First-principles data

interstitial H near the interface of SiO2 on Si0.75Ge0.25(110) strained to Si, 5.2 Å into the amorphous SiO2 from interface 2, bonded to 1 O at charge +1, bonded to 1 Si at charge -1 | r2SCAN (remark: one site in one model; one charge is only metastable; the same calculation in HSE06 missed its lab check) | Fermi level position above the Si0.75Ge0.25 VBM where the stable charge state changes between +1 and 0 1.10 eV | Fermi level position above the Si0.75Ge0.25 VBM where the stable charge state changes between +1 and -1 0.61 eV
interstitial H near the interface of pseudomorphic Si0.75Ge0.25 on Si(001), 4.1 Å into the Si from interface 1, bonded to 2 Si at charge +1, bonded to 1 Si at charge -1 | r2SCAN (remark: one site in one model; a metastable level in HSE06; its depth differs with its charge; the same calculation in HSE06 missed its lab check) | Fermi level position above the Si0.75Ge0.25 VBM where the stable charge state changes between +1 and 0 0.35 eV
an O vacancy near the interface of HfO2/SiO2 on Si0.75Ge0.25(001) strained to Si, 0.1 Å into the amorphous SiO2 from interface 1, the upper (001) face of Si0.75Ge0.25 against SiO2 | TASK (remark: one site in one model; one charge is only metastable; the same calculation in HSE06 missed its lab check) | Fermi level position above the Si0.75Ge0.25 VBM where the stable charge state changes between 0 and -1 3.09 eV | Fermi level position above the Si0.75Ge0.25 VBM where the stable charge state changes between 0 and -2 2.11 eV | Fermi level position above the Si0.75Ge0.25 VBM where the stable charge state changes between -1 and -2 1.12 eV